{"formula": "NbZr2Hf4N7", "sg": "No. 12", "case": "+1.5% [001] uniaxial strain", "xc": "PBE", "density of states within about 0.4 eV of the Fermi energy [states/eV per atom]": 0.334, "E(ε) − E(0) [meV/atom]": 2.348, "uniaxial stress (+ tensile, − compressive) [GPa]": 4.440}